Calculated properties

At the r2SCAN level, the (011) facet of copper metavanadate (P21/c, No. 14) shows a VBM depth below vacuum of 7.27 eV.
At the r2SCAN+rVV10 level, the (0001) surface of NaBeSb (P63/mmc) shows a VBM depth below vacuum of 2.26 eV.
At the r2SCAN level, the (010) facet of Hf2O3S (Pcca, No. 54) shows a VBM depth below vacuum of 7.55 eV.
At the r2SCAN+U level, the (10-10) surface of wurtzite BeO (P63mc) shows a VBM depth below vacuum of 7.35 eV.